[r2SCAN+rVV10] barium scandium antimonide (BaScSb) (space group P4/nmm), (001) surface: work function = 2.25 eV
[DFT (r2SCAN)] intermetallic Li4ZnGa2(110) surface (space group Cmcm): work function = 3.49 eV